## WRh5 (Amm2, No. 38), (010) slab, 6.8 Å film
GGA-PBEsol results
density of states within about 0.2 eV of the Fermi energy: 1.383 states/eV per atom

## CoNi3 (P-6m2, No. 187), (11-20) slab, 6.1 Å film
GGA-PBEsol results
work function Φ: 4.61 eV